Relaxed structures from a DFT study of the bcc Mo(110) / 15 atomic planes of O-terminated monoclinic MoO2(010) / bcc Mo(110) junction

They can include metastable forms and reference structures, such as a clean host or a free molecule. Learned potentials proposed many of the starting structures, and made any amorphous part.

One of the parted halves (Mo60), relaxed in r2SCAN with the first 24 atoms held:
60
Lattice="5.497 0 0 -2.8518 15.0243 0 0 0 46" pbc="T T F"
Mo 1.824 1.252 6.5
Mo 4.572 1.252 6.5
Mo -0.026 3.756 6.5
Mo 2.723 3.756 6.5
Mo 0.873 6.26 6.5
Mo 3.622 6.26 6.5
Mo -0.976 8.764 6.5
Mo 1.772 8.764 6.5
Mo -0.077 11.268 6.5
Mo 2.671 11.268 6.5
Mo -1.927 13.772 6.5
Mo 0.822 13.772 6.5
Mo 0 0 8.747
Mo 2.749 0 8.747
Mo 0.899 2.504 8.747
Mo 3.647 2.504 8.747
Mo -0.951 5.008 8.747
Mo 1.798 5.008 8.747
Mo -0.052 7.512 8.747
Mo 2.697 7.512 8.747
Mo -1.901 10.016 8.747
Mo 0.847 10.016 8.747
Mo -1.002 12.52 8.747
Mo 1.746 12.52 8.747
Mo 1.823 1.252 10.992
Mo 4.572 1.252 10.992
Mo -0.026 3.756 10.992
Mo 2.723 3.756 10.992
Mo 0.873 6.26 10.992
Mo 3.621 6.26 10.992
Mo -0.976 8.764 10.992
Mo 1.772 8.765 10.992
Mo -0.078 11.268 10.992
Mo 2.671 11.268 10.992
Mo -1.927 13.773 10.992
Mo 0.822 13.773 10.992
Mo 0 0.001 13.247
Mo 2.748 0.001 13.247
Mo 0.898 2.504 13.247
Mo 3.647 2.505 13.246
Mo -0.951 5.009 13.247
Mo 1.798 5.008 13.247
Mo -0.052 7.513 13.247
Mo 2.697 7.513 13.246
Mo -1.901 10.017 13.247
Mo 0.847 10.017 13.247
Mo -1.003 12.521 13.247
Mo 1.746 12.521 13.247
Mo 1.823 1.253 15.392
Mo 4.572 1.253 15.392
Mo -0.027 3.757 15.392
Mo 2.722 3.757 15.392
Mo 0.874 6.261 15.392
Mo 3.621 6.261 15.392
Mo -0.978 8.765 15.392
Mo 1.772 8.766 15.392
Mo -0.077 11.269 15.392
Mo 2.671 11.27 15.392
Mo -1.928 13.773 15.392
Mo 0.82 13.773 15.392

One of the parted halves (Mo90O60), relaxed in r2SCAN with the first 24 atoms held:
150
Lattice="5.497 0 0 -2.8518 15.0243 0 0 0 46" pbc="T T F"
Mo 1.767 2.258 36.587
Mo 4.516 2.258 36.587
Mo -0.082 4.762 36.587
Mo 2.666 4.762 36.587
Mo 0.817 7.266 36.587
Mo 3.565 7.266 36.587
Mo -1.033 9.77 36.587
Mo 1.716 9.77 36.587
Mo -0.134 12.274 36.587
Mo 2.614 12.274 36.587
Mo -1.984 14.778 36.587
Mo 0.765 14.778 36.587
Mo -0.057 1.006 38.834
Mo 2.692 1.006 38.834
Mo 0.842 3.51 38.834
Mo 3.591 3.51 38.834
Mo -1.007 6.014 38.834
Mo 1.741 6.014 38.834
Mo -0.108 8.518 38.834
Mo 2.64 8.518 38.834
Mo -1.958 11.022 38.834
Mo 0.791 11.022 38.834
Mo -1.059 13.526 38.834
Mo 1.69 13.526 38.834
O 0.224 1.204 16.529
O 0.204 11.158 16.535
O 3.758 5.728 16.629
O 2.269 3.183 16.947
O -0.471 8.253 16.929
O 2.224 13.247 16.991
Mo -0.467 9.888 17.784
Mo 2.234 14.986 17.779
Mo 1.022 2.256 17.912
Mo 2.391 5.055 17.856
Mo 0.926 12.204 17.943
Mo 3.689 7.091 17.96
O 3.355 9.082 18.602
O 0.552 14.077 18.621
O 0.655 4.047 18.681
O 4.77 1.738 18.8
O 1.943 6.748 18.826
O -0.789 11.737 18.784
O 3.369 4.213 19.209
O 0.565 9.226 19.23
O -2.218 14.239 19.202
O 2.129 1.535 19.26
O -0.671 6.534 19.33
O 2.078 11.523 19.255
Mo 2.241 9.645 20.226
Mo -0.582 14.669 20.227
Mo 3.693 2.521 20.284
Mo -0.486 4.64 20.261
Mo 0.912 7.554 20.318
Mo -1.862 12.542 20.275
O 3.859 0.623 21.129
O 1.086 5.644 21.175
O -1.675 10.644 21.152
O -0.173 2.958 21.276
O 2.568 7.974 21.283
O -0.228 12.983 21.259
O 1.218 0.476 21.625
O 1.183 10.476 21.616
O 2.463 3.136 21.716
O 3.944 5.461 21.652
O -0.302 8.138 21.737
O 2.408 13.155 21.686
Mo 5.064 0.025 22.613
Mo 2.288 5.032 22.649
Mo -0.456 10.029 22.634
Mo 0.912 2.137 22.717
Mo 3.66 7.132 22.733
Mo 0.887 12.14 22.69
O 0.716 4.033 23.603
O 3.509 9.03 23.629
O 0.671 14.032 23.578
O 4.718 1.69 23.662
O 2.028 6.703 23.742
O -0.748 11.694 23.7
O 0.67 9.203 24.022
O -2.188 14.206 24.006
O 2.1 1.512 24.149
O 3.36 4.21 24.076
O 2.117 11.525 24.099
O -0.626 6.53 24.171
Mo -0.544 14.652 25.002
Mo 3.664 2.528 25.125
Mo -0.485 4.655 25.066
Mo 0.95 7.558 25.148
Mo 2.293 9.643 25.06
Mo -1.855 12.533 25.078
O 3.805 0.604 25.983
O -0.127 2.897 25.968
O 1.058 5.654 26.054
O -1.714 10.676 26.084
O -0.235 13.011 26.085
O 2.531 8.026 26.256
O -0.318 8.308 26.45
O 1.169 10.61 26.394
O 1.212 0.395 26.505
O 2.452 13.189 26.51
O 2.526 3.028 26.621
O 3.895 5.433 26.55
Mo 5.033 0.014 27.405
Mo 0.942 12.262 27.438
Mo 0.868 2.112 27.519
Mo 2.245 5.001 27.486
Mo -0.472 10.018 27.465
Mo 3.818 7.253 27.629
O 0.51 4.005 28.061
O 4.361 1.806 28.427
O 0.406 14.261 28.432
O -0.853 11.932 28.473
O 0.089 6.791 28.583
O 1.124 9.284 28.563
Mo 2.677 8.625 29.696
Mo 2.777 0.957 29.774
Mo 3.662 3.489 29.819
Mo 1.726 6.169 29.769
Mo 0.873 11.004 29.814
Mo -1.056 13.556 29.822
Mo 1.822 13.595 29.831
Mo 0.124 1.083 29.902
Mo 1.059 3.614 29.907
Mo -0.181 8.468 29.855
Mo -1.981 11.044 29.931
Mo -1.109 5.926 29.972
Mo 1.836 2.255 32.113
Mo 4.556 2.276 32.091
Mo -0.053 4.762 32.111
Mo 2.663 4.765 32.143
Mo 0.811 7.271 32.114
Mo 3.535 7.26 32.078
Mo 1.686 9.744 32.107
Mo -1.047 9.786 32.069
Mo -0.115 12.306 32.059
Mo 2.604 12.266 32.1
Mo -1.938 14.769 32.116
Mo 0.795 14.797 32.056
Mo -0.047 0.999 34.335
Mo 2.706 1.011 34.339
Mo -0.123 8.504 34.341
Mo 2.64 8.526 34.35
Mo -1.951 11.025 34.334
Mo 0.786 11.017 34.34
Mo -1.053 13.528 34.334
Mo 1.686 13.521 34.338
Mo 0.844 3.505 34.352
Mo 3.604 3.505 34.354
Mo -1.01 6.01 34.355
Mo 1.746 6.017 34.352

One of the parted halves (Mo90O60, net moment 0.7 μB), relaxed in r2SCAN with the first 24 atoms held:
150
Lattice="5.497 0 0 -2.8518 15.0243 0 0 0 46" pbc="T T F"
Mo 1.767 2.258 36.587
Mo 4.516 2.258 36.587
Mo -0.082 4.762 36.587
Mo 2.666 4.762 36.587
Mo 0.817 7.266 36.587
Mo 3.565 7.266 36.587
Mo -1.033 9.77 36.587
Mo 1.716 9.77 36.587
Mo -0.134 12.274 36.587
Mo 2.614 12.274 36.587
Mo -1.984 14.778 36.587
Mo 0.765 14.778 36.587
Mo -0.057 1.006 38.834
Mo 2.692 1.006 38.834
Mo 0.842 3.51 38.834
Mo 3.591 3.51 38.834
Mo -1.007 6.014 38.834
Mo 1.741 6.014 38.834
Mo -0.108 8.518 38.834
Mo 2.64 8.518 38.834
Mo -1.958 11.022 38.834
Mo 0.791 11.022 38.834
Mo -1.059 13.526 38.834
Mo 1.69 13.526 38.834
O 0.155 1.248 16.518
O 0.202 11.236 16.524
O 3.114 6.216 16.563
O 2.054 3.287 16.847
O -0.473 8.273 17.006
O 2.174 13.289 16.982
Mo 5.02 0.012 17.759
Mo -0.507 10.014 17.771
Mo 0.928 2.287 17.946
Mo 2.179 5.035 17.875
Mo 3.686 7.269 17.956
Mo 0.885 12.277 17.968
O 3.289 9.153 18.583
O 0.488 14.124 18.62
O 0.551 4.054 18.72
O 4.693 1.798 18.786
O 1.926 6.845 18.761
O -0.838 11.806 18.785
O 2.076 1.575 19.234
O 3.287 4.255 19.21
O 0.511 9.298 19.244
O -2.292 14.291 19.223
O -0.696 6.572 19.281
O 2.026 11.581 19.256
Mo 2.179 9.714 20.246
Mo -0.639 14.729 20.238
Mo 3.609 2.571 20.298
Mo -0.584 4.698 20.27
Mo 0.854 7.597 20.3
Mo -1.93 12.595 20.289
O 3.797 0.675 21.137
O 1.015 5.7 21.163
O -1.733 10.679 21.157
O -0.26 3.012 21.283
O 2.499 8.025 21.28
O -0.293 13.041 21.266
O 1.152 0.536 21.628
O 1.121 10.535 21.631
O 2.382 3.196 21.716
O 3.861 5.536 21.656
O -0.359 8.191 21.733
O 2.338 13.204 21.707
Mo 5 0.072 22.619
Mo -0.522 10.069 22.642
Mo 0.838 2.197 22.722
Mo 2.206 5.088 22.652
Mo 3.594 7.201 22.743
Mo 0.822 12.201 22.708
O 0.644 4.094 23.599
O 3.436 9.088 23.64
O 0.602 14.095 23.579
O 4.653 1.744 23.665
O 1.958 6.764 23.747
O -0.82 11.742 23.705
O 0.605 9.255 24.043
O -2.258 14.255 24.021
O 2.028 1.573 24.149
O 3.284 4.261 24.077
O 2.045 11.582 24.119
O -0.697 6.595 24.179
Mo -0.611 14.71 25.004
Mo 3.591 2.574 25.126
Mo -0.56 4.712 25.065
Mo 2.229 9.705 25.085
Mo -1.929 12.576 25.1
Mo 0.884 7.612 25.165
O 3.74 0.66 25.989
O -0.202 2.951 25.976
O 0.983 5.702 26.059
O -1.768 10.708 26.09
O -0.287 13.074 26.069
O 2.479 8.07 26.265
O 1.106 10.673 26.427
O 1.15 0.449 26.502
O -0.37 8.362 26.479
O 2.374 13.236 26.53
O 2.457 3.096 26.639
O 3.821 5.481 26.554
Mo 4.974 0.059 27.399
Mo 0.8 2.161 27.521
Mo 2.161 5.043 27.465
Mo -0.529 10.082 27.498
Mo 0.827 12.318 27.477
Mo 3.784 7.293 27.641
O 0.433 4.045 28.082
O -1.082 12.039 28.317
O 4.311 1.843 28.439
O 0.359 14.311 28.426
O 0.07 6.816 28.581
O 1.105 9.333 28.579
Mo 2.685 8.627 29.692
Mo 2.746 0.982 29.781
Mo 3.642 3.505 29.822
Mo 1.718 6.184 29.765
Mo -1.094 13.568 29.799
Mo 1.774 13.591 29.828
Mo 0.099 1.096 29.897
Mo 1.045 3.629 29.909
Mo -0.18 8.488 29.864
Mo 0.934 10.989 29.883
Mo -1.945 11.072 29.882
Mo -1.112 5.945 29.98
Mo 0.783 14.803 32.05
Mo 1.823 2.26 32.113
Mo 4.544 2.285 32.089
Mo -0.059 4.77 32.112
Mo 2.658 4.771 32.143
Mo 0.812 7.278 32.118
Mo 3.535 7.264 32.08
Mo -1.047 9.79 32.076
Mo 1.704 9.753 32.11
Mo -0.121 12.31 32.055
Mo 2.612 12.28 32.105
Mo -1.955 14.775 32.108
Mo -0.052 0.999 34.334
Mo 2.701 1.013 34.336
Mo -0.122 8.51 34.341
Mo -1.95 11.031 34.334
Mo 0.786 11.021 34.338
Mo -1.051 13.53 34.331
Mo 1.684 13.524 34.337
Mo 0.839 3.507 34.351
Mo 3.6 3.508 34.354
Mo -1.011 6.013 34.357
Mo 1.745 6.02 34.353
Mo 2.639 8.531 34.353
